First-principles data

Sn₅GeSi₃C (Cm, monoclinic); HSE; D(E) averaged from about 0.4 eV below to about 0.4 eV above EF 0.040 states/eV per atom; mixing energy relative to Sn₅GeSi₄ and Sn₅GeC₄ in the Imm2 structure 56.09 meV atom⁻¹
Y₅In (P4/mmm, tetragonal); LDA; D(E) averaged from about 0.4 eV below to about 0.4 eV above EF 1.213 states/eV per atom
Ca₄Zn (I4/mmm, tetragonal); LDA; D(E) averaged from about 0.4 eV below to about 0.4 eV above EF 1.050 states/eV per atom
Mo3PdSe8 (R-3); HSE; D(E) averaged from about 0.4 eV below to about 0.4 eV above EF 0.178 states/eV per atom; spin polarization near the Fermi level -72.67 %; largest single-site spin moment (m_max) 1.780 μB
Ta6VCr2Co3 (Immm); r²SCAN (remark: doubtful); D(E) averaged from about 0.4 eV below to about 0.4 eV above EF 0.650 states/eV per atom; spin polarization near the Fermi level 46.32 %; largest single-site spin moment (m_max) 1.365 μB
LaEu3Po4 (Pm-3m); GGA-PBEsol (remark: doubtful); D(E) averaged from about 0.4 eV below to about 0.4 eV above EF 1.506 states/eV per atom
ZrNbTiN₃ (P6₃22, hexagonal); rSCAN; D(E) averaged from about 0.4 eV below to about 0.4 eV above EF 0.532 states/eV per atom
Ba3La3AlGa2Si3 (C2); HSE; D(E) averaged from about 0.4 eV below to about 0.4 eV above EF 0.446 states/eV per atom
MoPd₂Ir (Cmcm, orthorhombic); GGA-PBEsol; D(E) averaged from about 0.4 eV below to about 0.4 eV above EF 0.841 states/eV per atom; G_VRH 100.9 GPa; VRH-averaged elastic modulus E 269.6 GPa; frequency of the highest optical mode at Γ in the computed cell 232.4 cm^-1; mixing energy relative to MoIr₃ and MoPd₃ in the P63/mmc structure 50.64 meV atom⁻¹; Hill-averaged Poisson ratio 0.336
Sc₂AgGa₃ (Pmm2, orthorhombic); AM05; D(E) averaged from about 0.4 eV below to about 0.4 eV above EF 0.548 states/eV per atom
TiNb₂N₃ (P6₃mc, hexagonal); r²SCAN; D(E) averaged from about 0.4 eV below to about 0.4 eV above EF 0.568 states/eV per atom
AlCu₃ (R3̄m, rhombohedral); WC; D(E) averaged from about 0.4 eV below to about 0.4 eV above EF 0.297 states/eV per atom
Nb₄Ni₄SiGe₃ (I4mm, tetragonal), -0.75% uniaxial strain along [110]; HSE; D(E) averaged from about 0.4 eV below to about 0.4 eV above EF 0.561 states/eV per atom; strain-induced change in total energy 0.374 meV atom⁻¹; uniaxial stress (tension positive) -1.233 GPa
Ca₂Pt₃Au₃Al₄ (Cmmm, orthorhombic); optB86b-vdW (remark: doubtful); D(E) averaged from about 0.4 eV below to about 0.4 eV above EF 0.451 states/eV per atom
ScZn₂ (P6̄2m, hexagonal); LDA; D(E) averaged from about 0.4 eV below to about 0.4 eV above EF 0.566 states/eV per atom
CaLaPb6 (Fm-3m); r²SCAN-L; D(E) averaged from about 0.4 eV below to about 0.4 eV above EF 0.532 states/eV per atom